- Si9C7 in R3m: GFN1-xTB (tight binding) DOS near EF (about ±0.4 eV) 0.196 states/eV per atom
- iron selenide (Fe9Se8) in Fm-3m: DFT (r2SCAN) (remark: doubtful) DOS near EF (about ±0.4 eV) 0.657 states/eV per atom, spin polarization P close to the Fermi level 5.47 %, largest atomic spin magnetic moment 2.705 Bohr magnetons
- Mn4SnSe8 in R-3m, spins alternating (10-10) planes: DFT (r2SCAN) DOS near EF (about ±0.4 eV) 0.433 states/eV per atom, spin polarization P close to the Fermi level -14.09 %, largest atomic spin magnetic moment 4.009 Bohr magnetons, ΔE vs. FM start 73.30 meV per Mn atom
- Mo-Fe-Pt compound Mo2FePt9 in P4/mmm, in the Cr2FePt9 lattice: hybrid DFT (HSE06) DOS near EF (about ±0.4 eV) 0.513 states/eV per atom, spin polarization P close to the Fermi level 21.12 %, largest atomic spin magnetic moment 3.881 Bohr magnetons
- zirconium nickel germanide (Zr4Ni7Ge6) in Im-3m: DFT (r2SCAN) DOS near EF (about ±0.4 eV) 0.752 states/eV per atom
- La-Ag-Al-Pb compound LaAg2AlPb in I4mm, I4mm ordering, 100% unlike pairs: DFT (r2SCAN) DOS near EF (about ±0.4 eV) 0.382 states/eV per atom
- Ge8SiC7 in P3m1: LAK DOS near EF (about ±0.4 eV) 0.222 states/eV per atom
- copper indium chromium selenide (CuInCr4Se8) in F-43m, parallel (FM) spin order: DFT (LDA) DOS near EF (about ±0.4 eV) 0.293 states/eV per atom, spin polarization P close to the Fermi level 71.36 %, largest atomic spin magnetic moment 2.727 Bohr magnetons